First-principles data

In5Lu3 in Cmmm, orthorhombic; PBEsol; compression modulus 66 GPa
ZnCdP8 in P-1; PET-MAD-S 1.6 (machine-learned potential); compression modulus 61 GPa
half-Heusler SnPtTi; r2SCAN; compression modulus 151 GPa
ZrRuCoIn in F-43m; PBEsol; compression modulus 185 GPa
MgCrRh4Ga2 in P4/mmm; SevenNet-l3i5 (machine-learned potential); compression modulus 167 GPa
AgPt6Sc in P4/mmm, tetragonal; PBEsol; compression modulus 232 GPa
Mg3STe2 in Imm2, orthorhombic; r2SCAN; compression modulus 44 GPa
C6H5ClN2 in P-1, triclinic; PET-MAD-S 1.6+D3(BJ) (machine-learned potential); compression modulus 16 GPa
AlPbCu2Co2Ti2 in P-4m2, tetragonal; SevenNet-l3i5 (machine-learned potential); compression modulus 133 GPa
WTaS4 in P-6m2; r2SCAN+D3(BJ); compression modulus 61 GPa
Nb3Cu in Cmmm, on the lattice of V3Cu; r2SCAN; compression modulus 426 GPa
TaTi2Ge3 in Cmmm, orthorhombic; PET-MAD-S 1.6 (machine-learned potential); compression modulus 130 GPa